{"formula": "beta-Ga2O3", "sg": "C2/m", "case": "Ag on Ga's site, charge 0, spin 1, on the Ga site with 6 O at a mean 2.00 Å, about Cs symmetry, nucleus: O with 2 Ga at 1.83 to 1.93 Å and 1 Ag at 2.11 Å, 2.11 Å from the atom with the most spin, mean of 2 alike", "xc": "r²SCAN on HSE06 geometries", "remark": "in a test radical the isotropic part was over 25% off the all-electron value", "isotropic hyperfine interaction with the oxygen-17 nucleus [MHz]": -37.7, "¹⁷O anisotropic hfi parameter (A∥ − a)/2 [MHz]": -18.9}
{"formula": "ordered Hf0.5Zr0.5O2", "sg": "Pc, No. 7", "case": "C_O-C_O complex, polar orthorhombic phase, Hf and Zr in alternate (001) planes, charge -1, spin 1/2, on the O site with 2 Hf and 2 Zr at a mean 2.19 Å and the O site with 2 Hf and 2 Zr at a mean 2.19 Å, about C1 symmetry, nucleus: O with 2 Hf at 2.12 to 2.23 Å and 2 Zr at 2.17 to 2.24 Å, 2.85 Å from the atom with the most spin", "xc": "HSE06", "remark": "this charge is never the stable one", "isotropic hyperfine interaction with the oxygen-17 nucleus [MHz]": -6.06, "¹⁷O anisotropic hfi parameter (A∥ − a)/2 [MHz]": -1.57, "¹⁷O quadrupole coupling constant [MHz]": -1.32, "quadrupolar asymmetry parameter ηQ": 0.72, "Voronoi atomic spin population ρ [electrons]": 0.011, "s-projected spin magnetization within the atom's PAW sphere [electrons]": 0.001}
{"formula": "HfO2", "sg": "Pca21", "case": "Ta on Hf's site next to interstitial H, charge -3, spin 1/2, about C1 symmetry, nucleus: O with 3 Hf at 2.04 to 2.61 Å and 1 Ta at 2.11 Å, 2.11 Å from the atom with the most spin", "xc": "PBEsol on HSE06 geometries", "remark": "the electron may be partly the host's own", "isotropic hyperfine interaction with the oxygen-17 nucleus [MHz]": 0.22, "¹⁷O anisotropic hfi parameter (A∥ − a)/2 [MHz]": -4.71, "Voronoi atomic spin population ρ [electrons]": 0.042}
{"formula": "rock-salt MgO", "case": "Na_Mg-B_Mg complex, charge -1, spin 1/2, about Cs symmetry, nucleus: O with 5 Mg at 1.95 to 2.05 Å, 2.75 Å from the atom with the most spin, mean of 2 alike", "xc": "DD-PBE0 on HSE06 geometries", "isotropic hyperfine interaction with the oxygen-17 nucleus [MHz]": -45.1, "¹⁷O anisotropic hfi parameter (A∥ − a)/2 [MHz]": -4.82, "¹⁷O quadrupole coupling constant [MHz]": 1.76, "Voronoi atomic spin population ρ [electrons]": 0.043}
{"formula": "α-quartz SiO2", "sg": "P3_221, No. 154", "case": "Li_i-Sn_Si complex, charge 0, spin 1/2, about C1 symmetry, nucleus: O with 2 Si at 1.61 Å, 3.24 Å from the atom with the most spin", "xc": "HSE06", "isotropic hyperfine interaction with the oxygen-17 nucleus [MHz]": -31.4, "¹⁷O anisotropic hfi parameter (A∥ − a)/2 [MHz]": -3.37, "¹⁷O quadrupole coupling constant [MHz]": -5.54, "quadrupolar asymmetry parameter ηQ": 0.20, "Voronoi atomic spin population ρ [electrons]": 0.055, "s-projected spin magnetization within the atom's PAW sphere [electrons]": 0.003}
{"formula": "baddeleyite (ZrO2)", "case": "Y_Zr-Mg_Zr complex, charge 0, spin 1/2, about C1 symmetry, nucleus: O with 1 O at 1.32 Å, 1 Zr at 2.28 Å and 1 Y at 2.40 Å, 1.32 Å from the atom with the most spin", "xc": "PBEsol on HSE06 geometries", "isotropic hyperfine interaction with the oxygen-17 nucleus [MHz]": -20.5, "¹⁷O anisotropic hfi parameter (A∥ − a)/2 [MHz]": -60.5, "Voronoi atomic spin population ρ [electrons]": 0.349}
{"formula": "corundum (Al2O3)", "case": "Pd_Al center, charge -1, spin 1, about C3 symmetry, nucleus: O with 4 Al at 1.85 to 1.99 Å, 4.77 Å from the atom with the most spin, mean of 3 alike", "xc": "PBEsol on HSE06 geometries", "isotropic hyperfine interaction with the oxygen-17 nucleus [MHz]": -1.54, "¹⁷O anisotropic hfi parameter (A∥ − a)/2 [MHz]": -0.62, "¹⁷O quadrupole coupling constant [MHz]": 2.58, "Voronoi atomic spin population ρ [electrons]": 0.007}
{"formula": "rutile GeO2", "sg": "P42/mnm", "case": "Ag on Ge's site, charge 0, spin 1/2, about D2h symmetry, nucleus: O with 2 Ge at 1.82 Å and 1 Ag at 2.05 Å, 2.05 Å from the atom with the most spin, mean of 2 alike", "xc": "DD-PBE0 on HSE06 geometries", "isotropic hyperfine interaction with the oxygen-17 nucleus [MHz]": -115, "¹⁷O anisotropic hfi parameter (A∥ − a)/2 [MHz]": -30.0, "¹⁷O quadrupole coupling constant [MHz]": 8.55, "Voronoi atomic spin population ρ [electrons]": 0.176}
{"formula": "wurtzite ZnO", "sg": "P6_3mc, No. 186", "case": "Mg_Zn-Ag_Zn complex, charge 0, spin 1/2, about C1 symmetry, nucleus: O with 3 Zn at 1.95 to 1.96 Å and 1 Ag at 2.23 Å, 2.23 Å from the atom with the most spin", "xc": "r²SCAN on HSE06 geometries", "remark": "in a test radical the isotropic part was over 25% off the all-electron value", "isotropic hyperfine interaction with the oxygen-17 nucleus [MHz]": -29.0, "¹⁷O anisotropic hfi parameter (A∥ − a)/2 [MHz]": -19.5}
{"formula": "zircon-type HfSiO4", "case": "Ni_Hf center, charge 0, spin 1, about C1 symmetry, nucleus: O with 1 Si at 1.61 Å, 1 Ni at 2.04 Å and 1 Hf at 2.21 Å, 2.04 Å from the atom with the most spin", "xc": "HSE06", "isotropic hyperfine interaction with the oxygen-17 nucleus [MHz]": -25.7, "¹⁷O anisotropic hfi parameter (A∥ − a)/2 [MHz]": -3.33, "¹⁷O quadrupole coupling constant [MHz]": 3.34, "quadrupolar asymmetry parameter ηQ": 0.88, "Voronoi atomic spin population ρ [electrons]": 0.029, "s-projected spin magnetization within the atom's PAW sphere [electrons]": 0.006}
{"formula": "hexagonal La2O3", "sg": "P-3m1", "case": "Ge on La's site next to Si on La's site, charge +1, spin 1/2, about C1 symmetry, nucleus: O with 1 Si at 1.67 Å and 2 La at 2.42 to 2.43 Å, 2.77 Å from the atom with the most spin", "xc": "DD-PBE0 on HSE06 geometries", "remark": "this charge is never the stable one", "isotropic hyperfine interaction with the oxygen-17 nucleus [MHz]": -37.7, "¹⁷O anisotropic hfi parameter (A∥ − a)/2 [MHz]": -6.18, "¹⁷O quadrupole coupling constant [MHz]": -2.21, "Voronoi atomic spin population ρ [electrons]": 0.050}
{"formula": "zircon-type ZrSiO4", "case": "v_O-v_O complex, charge +1, spin 1/2, about C2v symmetry, nucleus: O with 1 Si at 1.63 Å and 2 Zr at 2.16 to 2.24 Å, 3.52 Å from the atom with the most spin, mean of 4 alike", "xc": "DD-PBE0 on HSE06 geometries", "isotropic hyperfine interaction with the oxygen-17 nucleus [MHz]": -2.95, "¹⁷O anisotropic hfi parameter (A∥ − a)/2 [MHz]": -1.50, "¹⁷O quadrupole coupling constant [MHz]": -2.49, "Voronoi atomic spin population ρ [electrons]": 0.018}
{"formula": "cubic Y2O3", "case": "N_O-Ge_Y complex, charge -1, spin 1/2, on the Y site with 6 O at a mean 2.28 Å, about C1 symmetry, nucleus: O with 1 Ge at 1.95 Å and 3 Y at 2.31 to 2.48 Å, 1.95 Å from the atom with the most spin", "xc": "PBEsol on HSE06 geometries", "remark": "this charge is never the stable one", "isotropic hyperfine interaction with the oxygen-17 nucleus [MHz]": -76.7, "¹⁷O anisotropic hfi parameter (A∥ − a)/2 [MHz]": -14.1, "¹⁷O quadrupole coupling constant [MHz]": -4.70, "Voronoi atomic spin population ρ [electrons]": 0.103}
{"formula": "bixbyite In2O3", "sg": "Ia-3, No. 206", "case": "O_i-Zr_In complex, charge 0, spin 1/2, on the In site with 6 O at a mean 2.19 Å, about C1 symmetry, nucleus: O with 3 In at 2.11 to 2.23 Å and 1 Zr at 2.18 Å, 2.49 Å from the atom with the most spin", "xc": "r²SCAN on HSE06 geometries", "remark": "this charge is never the stable one; in a test radical the isotropic part was over 25% off the all-electron value", "isotropic hyperfine interaction with the oxygen-17 nucleus [MHz]": -8.34, "¹⁷O anisotropic hfi parameter (A∥ − a)/2 [MHz]": -5.14}
{"formula": "antiferrodistortive SrTiO3", "case": "Ru_Ti center, charge +2, spin 1, about C1 symmetry, nucleus: O with 1 Ru at 1.88 Å, 1 Ti at 2.12 Å and 2 Sr at 2.70 to 2.73 Å, 1.88 Å from the atom with the most spin", "xc": "HSE06", "remark": "some of the distortion may be the host's own", "isotropic hyperfine interaction with the oxygen-17 nucleus [MHz]": -3.54, "¹⁷O anisotropic hfi parameter (A∥ − a)/2 [MHz]": -9.29, "¹⁷O quadrupole coupling constant [MHz]": -3.21, "quadrupolar asymmetry parameter ηQ": 0.84, "Voronoi atomic spin population ρ [electrons]": 0.090, "s-projected spin magnetization within the atom's PAW sphere [electrons]": 0.001}
{"formula": "rutile TiO2", "case": "Ru_Ti center, charge +2, spin 1, about C2 symmetry, nucleus: O with 1 Ru at 1.93 Å and 2 Ti at 1.98 to 2.03 Å, 1.93 Å from the atom with the most spin, mean of 2 alike", "xc": "PBEsol on HSE06 geometries", "isotropic hyperfine interaction with the oxygen-17 nucleus [MHz]": -2.09, "¹⁷O anisotropic hfi parameter (A∥ − a)/2 [MHz]": -6.30, "¹⁷O quadrupole coupling constant [MHz]": -3.25, "Voronoi atomic spin population ρ [electrons]": 0.156}